Simulation summary

VSiO3 (1 1 0) (C2/c), O termination above V, from the bulk band edges / DFT-HSE06 / electron affinity χ 1.40 eV
La3AgGeS7 (10-10) (P63), S termination above S and La, from the bulk band edges / DFT-HSE06 / electron affinity χ 3.46 eV